Computed values

WC+SOC predicts that L12 TaCo₃ has a calculated band gap of 0.00 eV. LDA gives MgLa2Cu3Al4 (P-4m2) a calculated band gap of 0.00 eV. HSE06 predicts that Mo₂Al₃ (I4/mmm) (external pressure of 4.5 GPa) has a calculated band gap of 0.00 eV. HSE06+D3(BJ) gives C₆H₁₃ClN₂ (Cmc2₁) a calculated band gap of 6.19 eV. r²SCAN predicts that In9GaPb2 (P4/mmm) (+1.5% biaxial strain in the (010) plane, other dimensions held) has a calculated band gap of 0.00 eV. HSE12 gives BaCo2Si (P63/mmc) (-3.6% biaxial strain in the (0001) plane) a calculated band gap of 0.00 eV. vdW-DF-cx predicts that CoIrNiSi6 (P3m1) has a calculated band gap of 0.00 eV. HISS gives CS₂ (P4₂/mnm) (external pressure of 4 GPa) a calculated band gap of 3.21 eV. HISS gives Ni8As2P (C2/m) (-0.8% biaxial strain in the (001) plane) a calculated band gap of 0.00 eV. HSE06 gives MoPd₈ (I4/mmm) (biaxial ε∥ = +1.5%, (001) plane) a calculated band gap of 0.00 eV. LDA predicts that Ga₃Al₂P₄Sb (R3m) (biaxial ε∥ = -2.25%, (112̄0) plane) has a calculated band gap of 0.00 eV. SCAN0 predicts that La3AsS3 (P21/m) (+1.6% uniaxial strain along [001], other dimensions held) has a calculated band gap of 1.75 eV. r²SCAN predicts that MgHg₃S₄ (R3m) (-1% [11̄00] uniaxial strain) has a calculated band gap of 0.33 eV. LDA predicts that C₁₄H₈O₂ (P2₁/c) has a calculated band gap of 1.92 eV. HSE06@PBE predicts that GaAl5P6 (P31m) (+0.5% uniaxial strain along [11-20]) has a calculated band gap of 2.45 eV. HSE06 gives SnPb5Se3TeS2 (Cm) a calculated band gap of 0.56 eV.